According to r²SCAN+rVV10, one W atom on a perfect, vacancy-free 1T-PtSe2 ML sheet (freestanding) (in its adsorbed configuration) has a QTAIM charge of W of 1.42 e, a Hirshfeld magnetic moment of W of 1.02 μB, a total spin moment M_tot of 2 μB, a shortest W–Pt distance d_min of 2.35 Å and a shortest W–Se distance d_min of 2.40 Å. At the RPBE//rev-vdW-DF2 level, SiH2Cl2 adsorbed on Si-terminated CoSi2(111) precovered with 6.3 CH2CHCH2 per nm² (1.12 nm² cell) (remark: the same calculation in rev-vdW-DF2 missed its lab check on clean surfaces; the surface itself rearranges; the search may have missed a lower arrangement of the layer) shows a binding energy to the surface (negative if bound) of 0.17 eV and a change in adsorption energy relative to the clean surface (positive = weaker binding) of -0.02 eV. According to LDA on rescaled PBEsol geometries, the step along [001] on the (110) surface of Ag (metallic silver) (Fm-3m) (unreconstructed, monatomic step, from vicinal (650), terrace width 15.8 Å) (remark: rough, as it depends on the slab's thickness; such dipoles came out smaller than the few measured ones) has an electric dipole moment of one repeat length of step (positive for work function change ΔΦ < 0) of 0.058 D. According to r²SCAN+rVV10, the band of the symmetric Si-C stretch of CH3 bonded to Si (one mode per cell) at the reacting site after the step O-H* + SiMe3(NMe2) → O-SiMe3* + HNMe2 on hydroxylated (0001) surface of α-Al2O3 at a bridging OH coverage of 15.3 nm⁻² (lateral cell size 1.4 nm²) (remark: not checked against measurements; the product may have lower forms) has an IR intensity per cell with the field normal to the surface of 1.0 km/mol. At the r²SCAN on r²SCAN+rVV10 geometries level, the reaction Si-O + H2O → Si-OH + H-O of one molecule with one Si-O bond in Si42C10O64 model of amorphous silicon oxycarbide containing 9 at.% carbon and no hydrogen (one typical bond, r = 1.61 Å, θ(Si–O–Si) = 129°, nearest neighbors of attacked Si: 4 O, of leaving O: 2 Si) (remark: not checked against measurements; the glass is a bond-switching model) shows an encounter complex energy relative to the infinitely separated molecule and glass of -0.32 eV. At the r²SCAN+rVV10 level, XeF2 adsorbed on fluorinated monoclinic HfO2(001), with 7.6 bridging F per nm² (coverage 0.95 per nm², intact) (remark: one of several forms of this termination; the surface is metastable, as it has a lower form; at best metastable, as a reacted form is lower in r2SCAN+rVV10) shows a total Bader charge summed over the adsorbate atoms, net of nuclear charge of 0.04 e and a VL shift upon adsorption of -0.64 eV. According to B2GP-PLYP-D3(BJ)//ωB97X-D3(BJ), the gas-phase dissociative ionization e⁻ + Ti(NEtMe) → Ti + NEtMe⁺ (rearranged) + 2 e⁻ (remark: not checked against measurements; a ground state's spin is unsure) has a thermochemical reaction threshold ΔE(0 K) of 7.89 eV. According to HSE06 on r²SCAN geometries, an O atom (bonded to 3 In and 1 Zn; 3.61 Å from the defect) at interstitial H (charge -1; as a hydroxyl; nearest metals Zn at 2.4 Å, Ga at 2.5 Å, In at 2.5 Å, In at 2.8 Å and Ga at 3.2 Å) in amorphous InGaZnO4 with a low mass density of 5.53 g cm⁻³ (remark: such values missed their lab check; a learned potential made the glass; metals trap two of the electrons, and in HSE06 such forms are almost never as stable as charge +1; includes a lasting rearrangement of the glass) has a C_Q(¹⁷O) of 2.30 MHz.